HSE06 predicts that substitutional Bi on the Si site in Ti2CSi MAX phase (1/8 substitution) (remark: doubtful: it includes the strain energy of another functional's geometry) has a ΔE_sub of 1.59 eV.
LDA gives substitutional C on the N site (next to 2 Al, 1 In, 1 Sc and 2 Y) in InAlScYN4 in Cm, #8 (1/16 substitution) (remark: doubtful: it includes the strain energy of another functional's geometry) a ΔE_sub of 4.47 eV.
PET-OMat-S (machine-learned potential) gives substitutional Ni on the Fe site in L12 Fe3Ge (1/24 substitution) a ΔE_sub of -0.06 eV.
LDA gives I substituting for Se (site 3 of 3) in Cu3PSe4 in Pmn21 (1 in 16) (remark: doubtful: it includes the strain energy of another functional's geometry) a ΔE_sub of 0.43 eV.